{"compound": "monoclinic As2Se3", "space_group": "P21/c", "system": "B on Se's site, on the 4e site with 2 As neighbours at a mean 2.41 Å", "method": "HSE06", "remark": "a lower state may be missing", "(+1/-1) level relative to the valence band maximum [eV]": 0.87, "(+1/-1) level's depth below the conduction band minimum [eV]": 1.19}
{"compound": "N on Te's site in free-standing monolayer 2H-MoTe2", "method": "rev-vdW-DF2", "remark": "such values missed their lab check", "(+1/0) level relative to the valence band maximum [eV]": -0.11, "(+1/0) level's depth below the conduction band minimum [eV]": 1.22, "ε(+1/0) − E_vac [eV]": -5.19, "(0/-1) level relative to the valence band maximum [eV]": 0.56, "(0/-1) level's depth below the conduction band minimum [eV]": 0.55, "ε(0/-1) − E_vac [eV]": -4.52}
{"compound": "adatom of Cl on free-standing puckered monolayer SnS", "method": "rev-vdW-DF2", "remark": "its spin or shape changed in this method; such values missed their lab check", "(+1/-1) level relative to the valence band maximum [eV]": 0.44, "(+1/-1) level's depth below the conduction band minimum [eV]": 1.06, "ε(+1/-1) − E_vac [eV]": -4.35}
{"compound": "lanthanum interstitial in hydrogenated SiCN glass, 39 at.% hydrogen", "system": "mean over cells' lowest sites", "method": "HSE06 on r2SCAN geometries", "remark": "not checked against measurements; the glass is a bond-switching model", "(+3/+1) level relative to the valence band maximum [eV]": 1.02, "(+1/0) level relative to the valence band maximum [eV]": 3.26}
{"compound": "alpha-Al2O3", "system": "Bi on Al's site, in its lowest form at each charge", "method": "DD-r2SCAN", "remark": "not checked against measurements", "(+2/+1) level relative to the valence band maximum [eV]": 3.67, "pressure coefficient of the energy separation from the VBM up to the (+2/+1) level [meV/GPa]": 8, "linear pressure coefficient of E_CBM − ε(+2/+1) [meV/GPa]": 42}
{"compound": "extra Ga atom in organosilicate glass (SiCOH) with one methyl group to each Si", "system": "mean over cells' lowest sites", "method": "DD-PBE0 on r2SCAN geometries", "remark": "not checked against measurements; the glass is a bond-switching model", "(+2/+1) level relative to the valence band maximum [eV]": 1.67, "(+1/0) level relative to the valence band maximum [eV]": 6.18}
{"compound": "Ge vacancy in free-standing puckered monolayer GeS", "method": "rev-vdW-DF2", "remark": "one charge is never the lowest in HSE06 (negative U); such values missed their lab check", "(0/-1) level relative to the valence band maximum [eV]": 0.98, "(0/-1) level's depth below the conduction band minimum [eV]": 0.67, "ε(0/-1) − E_vac [eV]": -4.17, "(-1/-2) level relative to the valence band maximum [eV]": 1.29, "(-1/-2) level's depth below the conduction band minimum [eV]": 0.36, "ε(-1/-2) − E_vac [eV]": -3.86}
{"compound": "monoclinic ZrO₂", "space_group": "P2₁/c, #14", "system": "Coᵢ center", "method": "DD-RSH-CAM", "remark": "a lower state may be missing; less sure for a partly filled d or f shell; a charge may not be stable; the carriers may be the host's own; this method missed its lab check", "(+4/+3) level relative to the valence band maximum [eV]": 0.09, "(+4/+3) level's depth below the conduction band minimum [eV]": 6.20}
{"compound": "anatase TiO₂", "system": "Ru_Ti center", "method": "HSE06", "remark": "less sure for a partly filled d or f shell; the host's gap is unsure", "(+4/+3) level relative to the valence band maximum [eV]": 0.43, "(+4/+3) level's depth below the conduction band minimum [eV]": 3.26, "(+1/0) level relative to the valence band maximum [eV]": 2.29, "(+1/0) level's depth below the conduction band minimum [eV]": 1.40, "(0/-1) level relative to the valence band maximum [eV]": 3.05, "(0/-1) level's depth below the conduction band minimum [eV]": 0.63}
{"compound": "an extra Ir atom in amorphous Al2O3", "system": "mean over cells' lowest sites", "method": "r2SCAN", "remark": "not checked against measurements; a learned potential made the glass", "(+3/+2) level relative to the valence band maximum [eV]": 0.94, "(+2/+1) level relative to the valence band maximum [eV]": 1.49, "(+1/0) level relative to the valence band maximum [eV]": 2.51, "(0/-1) level relative to the valence band maximum [eV]": 2.54}
{"compound": "polar orthorhombic HfO₂", "space_group": "Pca2₁, #29", "system": "Be_Hf center", "method": "HSE06", "remark": "the host's gap may be too narrow", "(0/-2) level relative to the valence band maximum [eV]": 1.60, "(0/-2) level's depth below the conduction band minimum [eV]": 4.48}
{"compound": "ordered In₀.₇₅Al₀.₂₅As", "space_group": "P4̄3m, #215", "system": "Naᵢ center, an ordered alloy", "method": "HSE06 + a hydrogenic model with r2SCAN's band mass", "remark": "a lower state may be missing; spin-orbit coupling matters here, and is left out; this method missed its lab check", "(+1/0) level relative to the valence band maximum [eV]": 1.04, "(+1/0) level's depth below the conduction band minimum [eV]": 0.00}
{"compound": "Y adatom on free-standing monolayer 2H-MoSe₂", "method": "rev-vdW-DF2", "remark": "such values missed their lab check", "(+2/+1) level relative to the valence band maximum [eV]": -0.11, "(+2/+1) level's depth below the conduction band minimum [eV]": 1.61, "ε(+2/+1) − E_vac [eV]": -5.65}
{"compound": "ZnInGaO₄", "space_group": "R3m, #160", "system": "Ag_Ga center", "method": "DD-RSH-CAM", "remark": "less sure for a partly filled d or f shell; the host's gap may be too wide", "(0/-1) level relative to the valence band maximum [eV]": 2.42, "(0/-1) level's depth below the conduction band minimum [eV]": 2.04, "(-1/-2) level relative to the valence band maximum [eV]": 4.08, "(-1/-2) level's depth below the conduction band minimum [eV]": 0.39}
{"compound": "substitutional vanadium at the Hf site in free-standing monolayer 1T-HfSe₂", "method": "rev-vdW-DF2", "remark": "such values missed their lab check", "(-1/-2) level relative to the valence band maximum [eV]": 0.74, "(-1/-2) level's depth below the conduction band minimum [eV]": -0.17, "ε(-1/-2) − E_vac [eV]": -4.96}
{"compound": "3C-SiC", "system": "Nb_C center", "method": "r2SCAN with HSE06 band edges", "remark": "less sure for a partly filled d or f shell; a charge may not be stable", "(+2/+1) level relative to the valence band maximum [eV]": 0.86, "(+2/+1) level's depth below the conduction band minimum [eV]": 1.37}